DFT results

Within r²SCAN, the Mg<sub>In</sub>–Si<sub>In</sub> pair in zinc blende indium(III) phosphide (charge 0) is found to have a Q_In (Bader, single atom at r = 4.6 Å from the defect centre) of 0.82 e and an average net Bader charge of 3 indium atoms at a distance of 5.4 Å from the defect centre of 0.82 e.